Within SOGGA, the (11-20) face of yttrium scandium nitride Y2ScN3 (space group P-3m1, #164) (5.0 Å film) (remark: doubtful: it includes the strain energy of another functional's geometry) is found to have a surface energy σ of 2.75 J/m2.

The (10-11) face of strontium ruthenium oxide SrRu2O6 (space group P-31m, #162) (6.8 Å film) was studied in DFT-PBEsol, where its surface energy σ equals 0.70 J/m2.

The (0 0 1) face of V11Ir intermetallic (space group Immm, #71) (6.2 Å film) was studied in DFT-PBEsol, where its surface energy σ equals 3.08 J/m2.

Within DFT-PBEsol, the (0 0 1) face of FePt2 intermetallic (space group I4/mmm, #139) (11.3 Å film) is found to have a surface energy σ of 1.87 J/m2.